Computed values

At the r²SCAN level, SrSeF (Immm, No. 71) shows a reflectance at 450 nm of 29 %, a reflectance at 550 nm of 30 %, a reflectance at 633 nm of 24 % and a reflectance at 650 nm of 23 %. At the r²SCAN level, Sc5Pt4Ge6 (Immm) shows a reflectance at 450 nm of 49 %, a reflectance at 550 nm of 48 %, a reflectance at 633 nm of 50 % and a reflectance at 650 nm of 50 %.